Computed values

a shorted capacitor of tetragonal (P4mm) PbZr0.5Ti0.5O3 (001) between V(001) electrodes, 16 cation planes thick, ending in (Zr,Ti)O2 below and PbO above, ordered alloy, bcc V strained to fit the film, single domain, polarized toward the top interface, at the interface that the polarization points away from; r²SCAN+rVV10 (remark: not checked against measurements; the electrode is strained by up to 5.3%); areal density of O(film)–V(electrode) contacts: 12.6 per nm²; minimum O(film)–V(electrode) interatomic distance d_min: 1.91 angstrom; average O(film)–V(electrode) contact distance: 1.91 angstrom; areal density of Ti(film)–V(electrode) contacts: 12.6 per nm²; minimum Ti(film)–V(electrode) interatomic distance d_min: 2.96 angstrom; average Ti(film)–V(electrode) contact distance: 3.06 angstrom